First-principles data

Calculations on Mg on Al's site next to interstitial H in θ-Al2O3 (C2/m) (charge -1, spin 1/2, on the Al site with 6 O at a mean 1.93 Å, about C1 symmetry, nucleus: Al with 4 O at 1.77 to 1.79 Å and 1 H at 1.99 Å, 1.99 Å from the atom with the most spin) with HSE06 hybrid DFT (remark: this charge is never the stable one) yield a net spin on the atom (in its Voronoi cell) of 0.036 electrons, a net s spin on the atom (in its PAW sphere) of 0.003 electrons, a net p spin on the atom (in its PAW sphere) of 0.014 electrons and a net d spin on the atom (in its PAW sphere) of 0.014 electrons.

With DD-PBE0 on HSE06 geometries, we obtain for a complex of vanadium at the Si position and H at an interstitial site in 4H-SiC (4H polytype, charge +1, spin 1/2, on the quasi-cubic site of Si, about C1 symmetry, nucleus: Si with 4 C at 1.85 to 1.95 Å and 1 V at 2.58 Å, 2.58 Å from the atom with the most spin) a net spin on the atom (in its Voronoi cell) of 0.010 electrons.

Calculations on Au on Si's site next to interstitial Li in diamond cubic Si (Fd-3m) (charge -1, spin 1/2, about C1 symmetry, nucleus: Si with 3 Si at 2.34 to 2.37 Å, 1 Au at 2.44 Å and 1 Li at 2.71 Å, with the most spin) with PBEsol on HSE06 geometries yield a net spin on the atom (in its Voronoi cell) of 0.189 electrons.

Calculations on Ba on Hf's site next to Nb on Hf's site in monoclinic HfO2 (P21/c) (charge -2, spin 1/2, about C1 symmetry, nucleus: Hf with 7 O at 2.05 to 2.25 Å, 3.49 Å from the atom with the most spin) with r2SCAN on HSE06 geometries yield a net spin on the atom (in its Voronoi cell) of 0.003 electrons.

With r2SCAN on HSE06 geometries, we obtain for In_Sn in cassiterite (SnO2) (charge 0, spin 1/2, about Cs symmetry, nucleus: Sn with 6 O at 2.06 to 2.08 Å, 4.78 Å from the atom with the most spin, mean of 2 alike) a net spin on the atom (in its Voronoi cell) of -0.001 electrons.

With PBEsol on HSE06 geometries, we obtain for Si on Hf's site next to Si on Hf's site in HfZrO4 (Pc) (polar orthorhombic phase, Hf and Zr in alternate (001) planes, charge -1, spin 1/2, about C1 symmetry, nucleus: Hf with 7 O at 2.04 to 2.33 Å, 3.53 Å from the atom with the most spin) (remark: this charge is never the stable one) a net spin on the atom (in its Voronoi cell) of 0.014 electrons.

With PBEsol on HSE06 geometries, we obtain for In_P in InP (charge +3, spin 1/2, about Cs symmetry, nucleus: P with 4 In at 2.56 to 2.60 Å, 3.31 Å from the atom with the most spin, mean of 2 alike) (remark: this charge is never the stable one) a net spin on the atom (in its Voronoi cell) of 0.070 electrons.

Calculations on Re_Al in AlN (charge +3, spin 1/2, about Cs symmetry, nucleus: Re with 4 N at 1.85 to 1.89 Å, part of the defect and with the most spin) with r2SCAN on HSE06 geometries yield a net spin on the atom (in its Voronoi cell) of 0.650 electrons.